First-principles data

formula, space group, case, theory, ionization energy [eV]
ordered Sr0.5Ca0.5S, P4/mmm, (1 1 0) facet, r²SCAN+rVV10, 4.84
CaY4W2O12, C2/m, (1 1 -2) facet, r2SCAN, 4.94
Ba3AlBi3, Cmce, (0 0 1) facet, r²SCAN+rVV10, 3.29
LiAuGa2O4, P-3m1, (01-12) facet, r2SCAN, 4.47
Ag2Te2O7, Imma, (1 0 0) facet, r2SCAN, 5.17
Li2H4TeO6, C2/m, (1 1 0) facet, r²SCAN+rVV10, 7.17
ZnAlCrO4, P4122, (0 0 1) facet, r2SCAN, 4.91
Ni6V2O9, P-31m, (2-1-12) surface, r2SCAN, 3.73